Calculations on the gas-phase abstraction Sc(acac)3 + OH → Sc(CH3C(O)CHC(CH2)O)(acac)2 + H2O (acac: acetylacetonate) with PW6B95-D3(BJ)//ωB97X-D3(BJ) (remark: the same calculation in ωB97M-V missed its lab check on activation energies) yield an activation enthalpy at 298 K (from separated reactants, doublet path) of -22.9 kJ/mol.

With CCSD(T)//ωB97X-D3(BJ), we obtain for the reaction of SiH3N(CH3)2 with CH3CH2OH to form SiH3OCH2CH3 and HN(CH3)2 in the gas phase (remark: the same calculation in ωB97M-V missed its lab check on activation energies) an activation enthalpy at 298 K (from separated reactants, singlet path) of 54.0 kJ/mol.

Calculations on the gas-phase abstraction Co(EtCp)2 + H → Co(cyclo[C(CH2CH2)CHCHCHCH])(EtCp) + H2 with PW6B95-D3(BJ)//ωB97X-D3(BJ) (remark: the same calculation in ωB97M-V missed its lab check on activation energies) yield an activation enthalpy at 298 K (from separated reactants, triplet path) of 31.2 kJ/mol.

Calculations on Ir(CH2CHCH2)(CO)2 + H2O → IrH(CH2CHCH2)(OH)(CO)2 (gas phase, oxidative addition) with r2SCAN-D4//ωB97X-D3(BJ) (remark: the same calculation in ωB97M-V missed its lab check on activation energies) yield an activation enthalpy at 298 K (from separated reactants, singlet path) of 118.5 kJ/mol.

Calculations on the gas-phase ligand-exchange reaction RhCl3 + SiH2I2 → RhCl2I + SiH2ClI with CCSD(T)//ωB97X-D3(BJ) (remark: not checked against measurements; a ground state's spin is unsure; a lower saddle may exist; its basis overbinds saddles with such heavy atoms, so the barrier is probably too low) yield an activation enthalpy at 298 K (from separated reactants, triplet path) of -41.7 kJ/mol.

Calculations on the gas-phase ligand-exchange reaction InF3 + GeH4 → InHF2 + GeH3F with ωB97M-V//ωB97X-D3(BJ) (remark: not checked against measurements) yield an activation enthalpy at 298 K (from separated reactants, singlet path) of 9.4 kJ/mol.

With PW6B95-D3(BJ)//ωB97X-D3(BJ), we obtain for the V(N(CH3)2)3(SiH3) + HN(CH3)2 product channel of the gas-phase V(N(CH3)2)4 + SiH4 reaction (remark: not checked against measurements) an activation enthalpy at 298 K (from separated reactants, doublet path) of 133.1 kJ/mol.

With PW6B95-D3(BJ)//ωB97X-D3(BJ), we obtain for the gas-phase protolysis Sc(Me-amd)Cp2 + CH3OH → Sc(CH3O)Cp2 + HMe-amd (HMe-amd: N,N'-dimethylacetamidine, Me-amd: N,N'-dimethylacetamidinate) (remark: the same calculation in ωB97M-V missed its lab check on activation energies; the saddle lies below the separated products) an activation enthalpy at 298 K (from separated reactants, singlet path) of -14.9 kJ/mol.

With CCSD(T)//ωB97X-D3(BJ), we obtain for the abstraction reaction IrCl(CO)3 + SiH3 → Ir(CO)3 + SiH3Cl in the gas phase (remark: the same calculation in ωB97M-V missed its lab check on activation energies; strong spin-orbit coupling is left out; its basis overbinds saddles with such heavy atoms, so the barrier is probably too low) an activation enthalpy at 298 K (from separated reactants, doublet path) of -47.8 kJ/mol.

With ωB97M-V//ωB97X-D3(BJ), we obtain for the gas-phase reaction Al(CH3CH(CH3)O)(CH3)2 + Si(NH2)(OSiH3)3 → Al(CH3CH(CH3)O)(CH3)(NH2) + Si(CH3)(OSiH3)3 (second reactant: a molecular model of an amino group on oxide; surface modeled: silicon oxynitride) (remark: not checked against measurements) an activation enthalpy at 298 K (from separated reactants, singlet path) of 18.6 kJ/mol.

With PBE0-D3(BJ)//ωB97X-D3(BJ), we obtain for the gas-phase protolysis BBr2F + HF → BBrF2 + HBr (remark: the same calculation in ωB97M-V missed its lab check on activation energies) an activation enthalpy at 298 K (from separated reactants, singlet path) of 37.0 kJ/mol.

Calculations on the reaction of SiF3I with HI to form SiF2I2 and HF in the gas phase with CCSD(T)//ωB97X-D3(BJ) (remark: the same calculation in ωB97M-V missed its lab check on activation energies; its basis overbinds saddles with such heavy atoms, so the barrier is probably too low) yield an activation enthalpy at 298 K (from separated reactants, singlet path) of 186.0 kJ/mol.

With PW6B95-D3(BJ)//ωB97X-D3(BJ), we obtain for the gas-phase oxidative addition Ru(CH3)Cp(CO) + CH3OH → RuH(CH3O)(CH3)Cp(CO) (remark: the same calculation in ωB97M-V missed its lab check on activation energies) an activation enthalpy at 298 K (from separated reactants, singlet path) of 37.2 kJ/mol.

Calculations on the reaction of NiCl2 with HBr to form NiBrCl and HCl in the gas phase with r2SCAN-D4//ωB97X-D3(BJ) (remark: the same calculation in ωB97M-V missed its lab check on activation energies; the saddle lies below the separated products) yield an activation enthalpy at 298 K (from separated reactants, triplet path) of -41.2 kJ/mol.

Calculations on the gas-phase ligand-exchange reaction SnCl4 + SiF4 → SnCl3F + SiClF3 with r2SCAN-D4//ωB97X-D3(BJ) (remark: not checked against measurements) yield an activation enthalpy at 298 K (from separated reactants, singlet path) of 114.2 kJ/mol.

Calculations on Rh(CH2CHCH2)(CO)2 + H2S → RhH(CH2CHCH2)(SH)(CO)2 (gas phase, oxidative addition) with r2SCAN-D4//ωB97X-D3(BJ) (remark: the same calculation in ωB97M-V missed its lab check on activation energies) yield an activation enthalpy at 298 K (from separated reactants, singlet path) of 46.7 kJ/mol.

With PW6B95-D3(BJ)//ωB97X-D3(BJ), we obtain for the gas-phase ligand exchange Co(tmeda)Cl2 + SiH2Cl2 → CoH(tmeda)Cl + SiHCl3 (tmeda: tetramethylethylenediamine) (remark: not checked against measurements; the saddle lies below the separated products) an activation enthalpy at 298 K (from separated reactants, quartet path) of 56.8 kJ/mol.

With CCSD(T)//ωB97X-D3(BJ), we obtain for the reaction of SiCl3I with HI to form SiCl2I2 and HCl in the gas phase (remark: the same calculation in ωB97M-V missed its lab check on activation energies; its basis overbinds saddles with such heavy atoms, so the barrier is probably too low) an activation enthalpy at 298 K (from separated reactants, singlet path) of 179.9 kJ/mol.

With PW6B95-D3(BJ)//ωB97X-D3(BJ), we obtain for the gas-phase ligand exchange HfF4 + SiH2I2 → HfF3I + SiH2FI (remark: not checked against measurements) an activation enthalpy at 298 K (from separated reactants, singlet path) of 27.2 kJ/mol.

Calculations on the gas-phase abstraction CrO2Cl2 + CH3 → CrO2Cl + CH3Cl with PW6B95-D3(BJ)//ωB97X-D3(BJ) (remark: the same calculation in ωB97M-V missed its lab check on activation energies) yield an activation enthalpy at 298 K (from separated reactants, doublet path) of -10.8 kJ/mol.

Calculations on the gas-phase protolysis Nb(CH3O)Cl4 + CH3OH → Nb(CH3O)2Cl3 + HCl with PW6B95-D3(BJ)//ωB97X-D3(BJ) (remark: the same calculation in ωB97M-V missed its lab check on activation energies) yield an activation enthalpy at 298 K (from separated reactants, singlet path) of -4.8 kJ/mol.

With ωB97M-V//ωB97X-D3(BJ), we obtain for the gas-phase oxidative addition RhCp(CO) + HF → RhHCpF(CO) (remark: this method missed its lab check on activation energies) an activation enthalpy at 298 K (from separated reactants, singlet path) of 9.6 kJ/mol.

Calculations on the gas-phase ligand exchange Al(CH3CH(CH3)O)(CH3)2 + SiCl(CH3)3 → Al(CH3)2Cl + Si(CH3)3(OCH(CH3)2) with r2SCAN-D4//ωB97X-D3(BJ) (remark: not checked against measurements) yield an activation enthalpy at 298 K (from separated reactants, singlet path) of -14.5 kJ/mol.

With ωB97M-V//ωB97X-D3(BJ), we obtain for the gas-phase abstraction Cu(hfac)(vtms) + H → Cu(Si(CH2)(CH3)2(CHCH2))(hfac) + H2 (hfac: hexafluoroacetylacetonate, vtms: vinyltrimethylsilane, SiC5H12) (remark: this method missed its lab check on activation energies) an activation enthalpy at 298 K (from separated reactants, doublet path) of 37.4 kJ/mol.

Calculations on the gas-phase oxidative addition Ir(acac)(cod) + N2H4 → Ir(acac)(NH2)2(cod) (acac: acetylacetonate, cod: 1,5-cyclooctadiene) with r2SCAN-D4//ωB97X-D3(BJ) (remark: the same calculation in ωB97M-V missed its lab check on activation energies; spin-contaminated) yield an activation enthalpy at 298 K (from separated reactants, singlet path) of 133.2 kJ/mol.

Calculations on the reaction of HfF4 with PH3 to form Hf(PH2)F3 and HF in the gas phase with PW6B95-D3(BJ)//ωB97X-D3(BJ) (remark: the same calculation in ωB97M-V missed its lab check on activation energies; the saddle lies below the separated products) yield an activation enthalpy at 298 K (from separated reactants, singlet path) of 137.0 kJ/mol.

Calculations on the reaction of IrCl(CO)3 with HI to form IrI(CO)3 and HCl in the gas phase with PBE0-D3(BJ)//ωB97X-D3(BJ) (remark: the same calculation in ωB97M-V missed its lab check on activation energies) yield an activation enthalpy at 298 K (from separated reactants, singlet path) of 2.7 kJ/mol.

Calculations on the reaction of Ti(NH2)Cl3 with NH3 to form Ti(NH2)2Cl2 and HCl in the gas phase with r2SCAN-D4//ωB97X-D3(BJ) (remark: the same calculation in ωB97M-V missed its lab check on activation energies; the saddle lies below the separated products) yield an activation enthalpy at 298 K (from separated reactants, singlet path) of 47.7 kJ/mol.

Calculations on the gas-phase ligand exchange Ti(N(CH3)2)3Cp + Al(CH3)3 → Ti(N(CH3)2)2(CH3)Cp + Al(N(CH3)2)(CH3)2 with ωB97M-V//ωB97X-D3(BJ) (remark: not checked against measurements) yield an activation enthalpy at 298 K (from separated reactants, singlet path) of -8.4 kJ/mol.

Calculations on the gas-phase ligand exchange AlF3 + Si(CH3)3(N(CH3)2) → Al(N(CH3)2)F2 + SiF(CH3)3 with r2SCAN-D4//ωB97X-D3(BJ) (remark: not checked against measurements; the saddle lies below the separated products) yield an activation enthalpy at 298 K (from separated reactants, singlet path) of -60.3 kJ/mol.

With ωB97M-V//ωB97X-D3(BJ), we obtain for the gas-phase protonolysis of CpRu(CO)2Et by HBr, giving Ru(C2H5)Br(CO)2 and CpH (remark: this method missed its lab check on activation energies) an activation enthalpy at 298 K (from separated reactants, singlet path) of 119.8 kJ/mol.

With PBE0-D3(BJ)//ωB97X-D3(BJ), we obtain for the reaction of W(CH3)5F with HF to form W(CH3)4F2 and CH4 in the gas phase (remark: the same calculation in ωB97M-V missed its lab check on activation energies) an activation enthalpy at 298 K (from separated reactants, singlet path) of 15.6 kJ/mol.